According to HSE06 at r2SCAN's lattice, Si on Ge's site next to a vacancy of Ge in rutile GeO2 [P42/mnm] (charge -4, C1 but nearly Cs symmetry) has a smallest bond length r(Si–O) at the defect centre of 1.654 Å.

At the r2SCAN+rVV10 level, a Si atom (in C3H9OSi; bonded to O and 3 C) of reacted SiMe3(OMe) (split into C3H9OSi (on Al and Ru) and CH3 (on Al and Ru)) on RuAl(110) (clean surface) (coverage 1.00 per nm²) (remark: other products may be lower) shows a d_Si-O of 1.70 Å, a d_Si-C of 1.86 Å and a height z (z = 0 at the top heavy atom of the adsorbate-free surface) of 3.0 Å.

At the r2SCAN+rVV10 level, a surface Si atom (bonded to O and 2 C, and to O of the adsorbate; 1.2 Å below the adsorbate-free surface's top heavy atom) beside reacted butanal (turned into C5H11O (with CH3 from the slab, on Si)) on low-cristobalite SiO2 (101) facet carrying trimethylsilyloxy groups at 2.4/nm² and OH at 2.4/nm² (coverage 0.61 per nm²) (remark: one of several forms of this termination; other products may be lower) shows a d_Si-O of 1.65 Å, a d_Si-C of 1.85 Å and a Si–O(ads) bond length of 1.64 Å.

At the r2SCAN+rVV10 level, a surface Si atom (bonded to O and 2 Si, and to O of the adsorbate; 1.5 Å below the adsorbate-free surface's top heavy atom) beside reacted CF3COOH (inserted into a surface Si-Si bond) on Si(100)(2×1) with 0.5 ML OH and 0.5 ML H paired on each dimer, with OH confined to one side of the row (coverage 0.85 per nm²) (remark: other products may be lower) shows a d_Si-O of 1.65 Å, a smallest bond length d(Si–Si) of 2.32 Å, a maximum Si–Si bond length of 2.37 Å and a Si–O(ads) bond length of 1.67 Å.

At the r2SCAN+rVV10 level, a Si atom (bonded to O and 3 C) of intact adsorbed SiMe3(OMe) on NiAl(110) (clean surface) (coverage 1.08 per nm²) shows a d_Si-O of 1.73 Å, a minimum Si–C bond length of 1.85 Å, a longest Si–C bond length of 1.87 Å and a height z (z = 0 at the top heavy atom of the adsorbate-free surface) of 3.6 Å.

At the r2SCAN+rVV10 level, a Si atom (bonded to O and 3 C) of intact adsorbed SiMe3(OMe) on clean Si-Co-Si trilayer-terminated CoSi2(111) (coverage 0.91 per nm²) shows a d_Si-O of 1.76 Å, a minimum Si–C bond length of 1.85 Å, a longest Si–C bond length of 1.87 Å and a height z (z = 0 at the top heavy atom of the adsorbate-free surface) of 3.3 Å.

At the r2SCAN+rVV10 level, a surface Si atom (bonded to O, 2 Si and Ge; 1.6 Å below the surface's top heavy atom) of Si0.5Ge0.5(100) with OH and H coadsorbed at the Si and Ge sites, respectively, of every dimer, on alternate sides of the row (remark: one random arrangement of the alloy) shows a d_Si-O of 1.66 Å, a smallest bond length d(Si–Si) of 2.35 Å, a maximum Si–Si bond length of 2.37 Å and a d_Si-Ge of 2.47 Å.

At the r2SCAN+rVV10 level, a Si atom (in Cl4HOSi2; bonded to O, Cl and Si, and to O of the surface) of the adsorbed product of the step O-Si(SiCl3)Cl2* + H2O → O-Si(SiCl3)Cl(OH)* + HCl (earlier: Si2Cl6 binds at O-H and loses Cl as HCl; SiCl3 = trichlorosilyl) on amorphous InGaZnO4 with 6.9 OH per nm² (coverage 0.86 per nm²) (remark: one small patch, and a learned potential made the glass; the surface is metastable, as it has a lower form; the product may have lower forms) shows a d_Si-O of 1.60 Å, a d_Si-Cl of 2.11 Å, a Si–Si bond length of 2.33 Å, a distance from adsorbate Si to the bonded surface O atom of 1.60 Å and a height z (z = 0 at the top heavy atom of the adsorbate-free surface) of 0.8 Å.

At the r2SCAN+rVV10 level, a Si atom (bonded to O and 3 C) of intact adsorbed SiMe3(OH) on clean (0001) surface of ruthenium (coverage 0.99 per nm²) shows a d_Si-O of 1.70 Å, a minimum Si–C bond length of 1.85 Å, a longest Si–C bond length of 1.86 Å and a height z (z = 0 at the top heavy atom of the adsorbate-free surface) of 3.6 Å.

At the r2SCAN+rVV10 level, a Si atom (bonded to O and 3 C) of intact adsorbed SiMe3(OMe) on clean (111) surface of rhodium (coverage 1.01 per nm²) shows a d_Si-O of 1.70 Å, a minimum Si–C bond length of 1.85 Å, a longest Si–C bond length of 1.87 Å and a height z (z = 0 at the top heavy atom of the adsorbate-free surface) of 3.5 Å.

According to PBEsol at r2SCAN's lattice, the zirconium-silicon pair (Zr_Hf–Si_Hf) in polar orthorhombic hafnia [Pca21] (charge -2, C1 symmetry) has a smallest bond length r(Si–O) at the defect centre of 1.775 Å.

At the r2SCAN+rVV10 level, a Si atom (bonded to 2 O and 2 C) of gaseous dimethoxydimethylsilane (SiMe2(OMe)2) (isolated molecule) shows a d_Si-O of 1.65 Å and a d_Si-C of 1.85 Å.